First-principles data

| Crystal | Space group | Theory | Result |
|---|---|---|---|
| Hf6IrIn2 | P-62m | r2SCAN | electron occupation of the 5d subshell per hafnium atom 3.0; EF-referenced center of mass of the occupied Hf 5d partial DOS -1.74 eV; electron occupation of the 5d subshell per iridium atom 7.8; EF-referenced center of mass of the occupied Ir 5d partial DOS -3.60 eV; electron occupation of the 5s subshell per indium atom 1.1; EF-referenced center of mass of the occupied In 5s partial DOS -6.04 eV |
| BaAu2SnBi | P21/m | r2SCAN+rVV10 | electron occupation of the 5p subshell per tin atom 3.3; EF-referenced center of mass of the occupied Sn 5p partial DOS -2.84 eV; electron occupation of the 6s subshell per bismuth atom 1.9; EF-referenced center of mass of the occupied Bi 6s partial DOS -10.97 eV; electron occupation of the 6p subshell per bismuth atom 3.6; EF-referenced center of mass of the occupied Bi 6p partial DOS -2.99 eV |
| C6H8N2O | P21/c | r2SCAN+rVV10 | electron occupation of the 2p subshell per carbon atom 2.6; normalized first moment of the occupied C 2p projected density of states about the VBM -5.38 eV; electron occupation of the 1s subshell per hydrogen atom 0.6; normalized first moment of the occupied H 1s projected density of states about the VBM -5.50 eV; electron occupation of the 2p subshell per oxygen atom 4.7; normalized first moment of the occupied O 2p projected density of states about the VBM -3.35 eV |
| CrTaNbO6 | P42nm | r2SCAN+U | electron occupation of the 3d subshell per chromium atom 4.1; normalized first moment of the occupied Cr 3d projected density of states about the VBM -4.12 eV; electron occupation of the 5d subshell per tantalum atom 2.3; normalized first moment of the occupied Ta 5d projected density of states about the VBM -6.77 eV; electron occupation of the 4d subshell per niobium atom 2.7; normalized first moment of the occupied Nb 4d projected density of states about the VBM -5.50 eV |
| AcSbO2Se | Cmcm | r2SCAN | electron occupation of the 6d subshell per actinium atom 1.4; normalized first moment of the occupied Ac 6d projected density of states about the VBM -3.13 eV; electron occupation of the 5f subshell per actinium atom 0.5; normalized first moment of the occupied Ac 5f projected density of states about the VBM -2.72 eV; electron occupation of the 5s subshell per antimony atom 1.5; normalized first moment of the occupied Sb 5s projected density of states about the VBM -6.89 eV |
| BaMg2Ag2Ga2 | R-3m | r2SCAN | electron occupation of the 5p subshell per barium atom 6.0; EF-referenced center of mass of the occupied Ba 5p partial DOS -13.67 eV; electron occupation of the 4d subshell per silver atom 9.8; EF-referenced center of mass of the occupied Ag 4d partial DOS -5.10 eV; electron occupation of the 4s subshell per gallium atom 1.6; EF-referenced center of mass of the occupied Ga 4s partial DOS -5.91 eV |
| CaPdSi2 | Immm | r2SCAN | electron occupation of the 4d subshell per palladium atom 9.3; EF-referenced center of mass of the occupied Pd 4d partial DOS -4.18 eV; electron occupation of the 3p subshell per silicon atom 3.1; EF-referenced center of mass of the occupied Si 3p partial DOS -3.17 eV |
| C6H12N2O4 | P21 | r2SCAN+rVV10 | electron occupation of the 2p subshell per carbon atom 2.5; normalized first moment of the occupied C 2p projected density of states about the VBM -5.10 eV; electron occupation of the 1s subshell per hydrogen atom 0.6; normalized first moment of the occupied H 1s projected density of states about the VBM -5.69 eV; electron occupation of the 2p subshell per oxygen atom 4.7; normalized first moment of the occupied O 2p projected density of states about the VBM -2.85 eV |
| La2Rh2Sb | P4/mbm | r2SCAN | electron occupation of the 5d subshell per lanthanum atom 2.1; EF-referenced center of mass of the occupied La 5d partial DOS -2.54 eV; electron occupation of the 4f subshell per lanthanum atom 0.2; EF-referenced center of mass of the occupied La 4f partial DOS -1.64 eV; electron occupation of the 4d subshell per rhodium atom 8.4; EF-referenced center of mass of the occupied Rh 4d partial DOS -2.12 eV |
| aluminium cyclohexaphosphate (AlP3O9) | - | r2SCAN | electron occupation of the 3p subshell per aluminum atom 0.7; normalized first moment of the occupied Al 3p projected density of states about the VBM -5.21 eV; electron occupation of the 3p subshell per phosphorus atom 1.1; normalized first moment of the occupied P 3p projected density of states about the VBM -5.64 eV; electron occupation of the 2p subshell per oxygen atom 5.0; normalized first moment of the occupied O 2p projected density of states about the VBM -2.85 eV |
| Co3B | Cmcm | r2SCAN | electron occupation of the 3d subshell per cobalt atom 7.8; EF-referenced center of mass of the occupied Co 3d partial DOS -2.78 eV; electron occupation of the 2p subshell per boron atom 2.8; EF-referenced center of mass of the occupied B 2p partial DOS -5.05 eV |
| LaMg5Pt2 | Immm | r2SCAN | electron occupation of the 5d subshell per lanthanum atom 2.4; EF-referenced center of mass of the occupied La 5d partial DOS -2.17 eV; electron occupation of the 4f subshell per lanthanum atom 0.2; EF-referenced center of mass of the occupied La 4f partial DOS -1.83 eV; electron occupation of the 5d subshell per platinum atom 9.4; EF-referenced center of mass of the occupied Pt 5d partial DOS -3.48 eV |
| Hf2CoZn | P4/mmm | r2SCAN | electron occupation of the 5d subshell per hafnium atom 3.4; EF-referenced center of mass of the occupied Hf 5d partial DOS -2.22 eV; electron occupation of the 3d subshell per cobalt atom 7.7; EF-referenced center of mass of the occupied Co 3d partial DOS -2.57 eV; electron occupation of the 3d subshell per zinc atom 9.9; EF-referenced center of mass of the occupied Zn 3d partial DOS -7.35 eV |
| Ba4Bi3O11 | Amm2 | r2SCAN | electron occupation of the 5p subshell per barium atom 5.9; EF-referenced center of mass of the occupied Ba 5p partial DOS -11.99 eV; electron occupation of the 6s subshell per bismuth atom 1.1; EF-referenced center of mass of the occupied Bi 6s partial DOS -9.41 eV; electron occupation of the 6p subshell per bismuth atom 1.2; EF-referenced center of mass of the occupied Bi 6p partial DOS -4.76 eV |
| Yb2Au | Pnma | r2SCAN | electron occupation of the 5d subshell per ytterbium atom 1.7; EF-referenced center of mass of the occupied Yb 5d partial DOS -2.43 eV; electron occupation of the 4f subshell per ytterbium atom 13.8; EF-referenced center of mass of the occupied Yb 4f partial DOS -0.38 eV; electron occupation of the 5d subshell per gold atom 9.5; EF-referenced center of mass of the occupied Au 5d partial DOS -5.13 eV |
| La2Mg3Ag | Pmm2 | r2SCAN | electron occupation of the 5d subshell per lanthanum atom 2.9; EF-referenced center of mass of the occupied La 5d partial DOS -1.35 eV; electron occupation of the 4f subshell per lanthanum atom 0.1; EF-referenced center of mass of the occupied La 4f partial DOS -0.79 eV; electron occupation of the 4d subshell per silver atom 9.8; EF-referenced center of mass of the occupied Ag 4d partial DOS -4.83 eV |
| Ca2AgIn | Fm-3m | r2SCAN | electron occupation of the 4d subshell per silver atom 9.9; EF-referenced center of mass of the occupied Ag 4d partial DOS -4.62 eV; electron occupation of the 5s subshell per indium atom 1.6; EF-referenced center of mass of the occupied In 5s partial DOS -5.27 eV; electron occupation of the 5p subshell per indium atom 3.4; EF-referenced center of mass of the occupied In 5p partial DOS -1.18 eV |
| Na2RuCl6 | P21/c | r2SCAN | electron occupation of the 4d subshell per ruthenium atom 6.3; normalized first moment of the occupied Ru 4d projected density of states about the VBM -3.37 eV; electron occupation of the 3p subshell per chlorine atom 5.4; normalized first moment of the occupied Cl 3p projected density of states about the VBM -2.65 eV |
| FrRuCl6 | R-3m | r2SCAN+rVV10 | electron occupation of the 4d subshell per ruthenium atom 6.0; normalized first moment of the occupied Ru 4d projected density of states about the VBM -3.84 eV; electron occupation of the 3p subshell per chlorine atom 5.3; normalized first moment of the occupied Cl 3p projected density of states about the VBM -1.80 eV |
| V3Mn2Al3 | Immm | r2SCAN | electron occupation of the 3d subshell per vanadium atom 4.0; EF-referenced center of mass of the occupied V 3d partial DOS -1.65 eV; electron occupation of the 3d subshell per manganese atom 5.8; EF-referenced center of mass of the occupied Mn 3d partial DOS -2.55 eV; electron occupation of the 3p subshell per aluminum atom 2.5; EF-referenced center of mass of the occupied Al 3p partial DOS -3.42 eV |
| Ti5Ir6Ga | Immm | r2SCAN | electron occupation of the 4p subshell per gallium atom 2.6; EF-referenced center of mass of the occupied Ga 4p partial DOS -4.39 eV |
| HfCo6Ga5 | Cmmm | r2SCAN | electron occupation of the 5d subshell per hafnium atom 3.2; EF-referenced center of mass of the occupied Hf 5d partial DOS -3.21 eV; electron occupation of the 3d subshell per cobalt atom 8.0; EF-referenced center of mass of the occupied Co 3d partial DOS -2.02 eV; electron occupation of the 4s subshell per gallium atom 1.1; EF-referenced center of mass of the occupied Ga 4s partial DOS -7.69 eV |
| Ba3Mg2Au4Ga2 | P-3m1 | r2SCAN | electron occupation of the 4p subshell per gallium atom 2.7; EF-referenced center of mass of the occupied Ga 4p partial DOS -2.07 eV |
| monoclinic PrSc3(BO3)4 | - | r2SCAN | electron occupation of the 2p subshell per oxygen atom 4.9; normalized first moment of the occupied O 2p projected density of states about the VBM -2.69 eV |
| YMg5Ir2 | Immm | r2SCAN | electron occupation of the 4d subshell per yttrium atom 2.1; EF-referenced center of mass of the occupied Y 4d partial DOS -2.25 eV; electron occupation of the 5d subshell per iridium atom 8.7; EF-referenced center of mass of the occupied Ir 5d partial DOS -2.38 eV |
| NiGa2S4 | P-3m1 | r2SCAN+rVV10 | electron occupation of the 3d subshell per nickel atom 8.5; normalized first moment of the occupied Ni 3d projected density of states about the VBM -2.59 eV; electron occupation of the 4s subshell per gallium atom 1.0; normalized first moment of the occupied Ga 4s projected density of states about the VBM -8.90 eV; electron occupation of the 4p subshell per gallium atom 1.7; electron occupation of the 3p subshell per sulfur atom 4.6 |
| RbCuPdS5 | P21/m | r2SCAN | electron occupation of the 3p subshell per sulfur atom 4.4; normalized first moment of the occupied S 3p projected density of states about the VBM -3.95 eV |
| SrPbTeO6 | P-31c | r2SCAN | electron occupation of the 5p subshell per tellurium atom 1.2; normalized first moment of the occupied Te 5p projected density of states about the VBM -4.67 eV; electron occupation of the 2p subshell per oxygen atom 5.0; normalized first moment of the occupied O 2p projected density of states about the VBM -1.86 eV |
| Sc6Bi5Sb | C2/m | r2SCAN+rVV10 | electron occupation of the 5s subshell per antimony atom 1.6; EF-referenced center of mass of the occupied Sb 5s partial DOS -9.57 eV; electron occupation of the 5p subshell per antimony atom 4.0; EF-referenced center of mass of the occupied Sb 5p partial DOS -2.72 eV |
| C10H10O2S2 | C2/c | r2SCAN+rVV10 | electron occupation of the 2p subshell per carbon atom 2.8; normalized first moment of the occupied C 2p projected density of states about the VBM -4.99 eV; electron occupation of the 1s subshell per hydrogen atom 0.7; normalized first moment of the occupied H 1s projected density of states about the VBM -6.23 eV; electron occupation of the 2p subshell per oxygen atom 4.3; normalized first moment of the occupied O 2p projected density of states about the VBM -5.01 eV |
| LaScZnGa | F-43m | r2SCAN | electron occupation of the 5d subshell per lanthanum atom 2.8; EF-referenced center of mass of the occupied La 5d partial DOS -2.06 eV; electron occupation of the 4f subshell per lanthanum atom 0.2; EF-referenced center of mass of the occupied La 4f partial DOS -0.98 eV; electron occupation of the 3d subshell per scandium atom 1.7; EF-referenced center of mass of the occupied Sc 3d partial DOS -1.33 eV |
| La10Tc2Br15 | P-1 | r2SCAN+rVV10 | electron occupation of the 4p subshell per bromine atom 5.3; normalized first moment of the occupied Br 4p projected density of states about the VBM -4.99 eV |